Within r²SCAN+rVV10, the reaction Si-N + CH3OH → Si-OCH3 + H-N of one molecule with one Si-N bond in amorphous SiBCN network in which 8% of the atoms are hydrogen (simulation cell Si28B24N54C8H10) (attack at the Si of one SiN4 unit, 1.79 Å bond taken as typical, leaving N shared by 3 Si at 114° and 132° to this bond) (remark: the glass is a bond-switching model; this glass's gap and easiest reactions may be those of defects) is found to have a ZPE correction to the energy of the unreacted molecule next to the bond (relative to the free gas and bare glass) of 0.07 eV. The reaction B-O + CH3OH → B-OCH3 + H-O of one molecule with one B-O bond in B/P co-doped amorphous silica (3 B and 2 P per 14 Si, Si28B6P4O75 supercell) (one site chosen for a low-lying TS, bond length 1.37 Å, attacked B neighbors: 3 O, leaving O neighbors: 1 B + 1 Si, B–O–Si angle: 125°) was studied in r²SCAN+rVV10 (remark: the glass is a bond-switching model), where its ZPE correction to the energy of the unreacted molecule next to the bond (relative to the free gas and bare glass) equals 0.08 eV, its ZPE correction to the barrier measured from the separated reactants (free gas and empty glass) equals -0.05 eV and its ZPE correction to ΔE_rxn (relative to the separated gas molecule and glass) equals 0.06 eV. Within r²SCAN+rVV10, the reaction Si-Si + NH3 → Si-NH2 + H-Si of one molecule with one Si-Si bond in non-crystalline SiOₓ of composition x = 1.75 (Si40O70 cell) (attack at Si bearing 2 O and 2 Si, leaving Si bearing 3 O and 1 Si at 103°, 112° and 117° to the reacting bond, one 2.37 Å bond chosen for low transition-state energy) (remark: the glass is a bond-switching model) is found to have a ZPE correction to the energy of the unreacted molecule next to the bond (relative to the free gas and bare glass) of 0.13 eV. The reaction Si-H + H2 → Si-H + H2 of one molecule with one Si-H bond in silicon-rich amorphous SiN:H containing 13 at.% hydrogen (modeled as Si52N56H16) (1.46 Å bond taken as typical, attacked Si (1 H, 2 N, 1 Si), leaving H (1 Si)) was studied in r²SCAN+rVV10 (remark: the glass is a bond-switching model), where its ZPE correction to the energy of the unreacted molecule next to the bond (relative to the free gas and bare glass) equals 0.10 eV.